{"formula": "CsHfCl14", "sg": "P1", "xc": "r²SCAN+rVV10", "average volume per atom [A^3/atom]": 30}
{"formula": "Cs3Nd2TbTe6", "sg": "C2/m", "xc": "r²SCAN+rVV10", "average volume per atom [A^3/atom]": 40}
{"formula": "CaGa", "sg": "I4/mmm", "xc": "r2SCAN", "average volume per atom [A^3/atom]": 24}
{"formula": "NaTl2PuI6", "sg": "R3", "xc": "r²SCAN+rVV10", "average volume per atom [A^3/atom]": 43}